{"formula": "−2%-strained heterostructure on GaN with the barrier sequence (AlN)_10(GaN)_2, a top contact of TiN and In incorporated in channel plane 4", "xc": "DFT (PBEsol)", "remark": "planes in order from the GaN", "sheet carrier density [10¹²/cm²]": 21.7, "average potential barrier height [eV]": 1.87, "smallest buckling of any nitride plane [Å]": 0.59, "depth of the channel electron gas [Å]": 7.85, "intersubband energy separation ΔE [eV]": 1.14}